At the DD-r2SCAN level, Y in an interstitial position (Y_i) in diamond cubic elemental silicon (space group Fd-3m) (spin magnetic moments of 2 and 3 μB in charge states +1 and 0, respectively) (remark: the spin is unsure; such values missed their lab check) shows an emission width at 0 K (electron capture at charge +1) of 0.08 eV and an emission width at 0 K (hole capture at charge 0) of 0.10 eV.

At the HSE level, substitutional Pt on the Si site (PtSi) in β-trisilicon tetranitride (space group P63/m) (spin magnetic moments of 1 and 0 μB in charge states -1 and -2, respectively) (remark: the spin is unsure; such values missed their lab check) shows an emission width at 0 K (electron capture at charge -1) of 0.46 eV and an emission width at 0 K (hole capture at charge -2) of 0.49 eV.

According to DD-r2SCAN, the Be-vacancy pair (BeAl–VAl) in w-aluminium nitride (spin magnetic moments of 2 and 1 μB in charge states +2 and +1, respectively) (remark: the same atoms are lower as another defect; such values missed their lab check) has an emission width at 0 K (electron capture at charge +2) of 0.54 eV.

At the HISS level, the Sn-vacancy pair (SnGa–VGa) in hexagonal gallium mononitride (spin magnetic moments of 2 and 1 μB in charge states 0 and -1, respectively) (remark: such values missed their lab check) shows an emission width at 0 K (electron capture at charge 0) of 0.45 eV and an emission width at 0 K (hole capture at charge -1) of 0.44 eV.

According to HISS, substitutional C on the O site (CO) in beta-gallium sesquioxide (at the O site with 3 Ga neighbors (average distance 1.87 Å), spin moment 1 μB in the +1 charge state and 0 μB in the 0 charge state) (remark: one charge is never the lowest (negative U); the host also self-traps holes; such values missed their lab check) has an emission width at 0 K (hole capture at charge 0) of 0.56 eV.

At the HSE level, substitutional P on the O site (PO) in monoclinic hafnium(IV) oxide (space group P21/c) (at the O site with 3 Hf neighbors (average distance 2.08 Å), spin moment 1 μB in the 0 charge state and 0 μB in the -1 charge state) (remark: one charge is never the lowest (negative U); such values missed their lab check) shows an emission width at 0 K (electron capture at charge 0) of 0.51 eV.

At the HISS level, Ag on Ti's site in rutile TiO2 (space group P42/mnm) (net spin 0 μB at charge -1 and 1 μB at charge -2, in a metastable form at charge -2) (remark: the spin is unsure; a lower electronic state was found; depends on the cell's size; such values missed their lab check) shows an emission width at 0 K (electron capture at charge -1) of 0.60 eV.

According to HISS, Rh on Ge's site in diamond-cubic Ge (space group Fd-3m) (net spin 0 μB at charge +1 and 1 μB at charge 0) (remark: such values missed their lab check) has an emission width at 0 K (hole capture at charge 0) of 0.09 eV.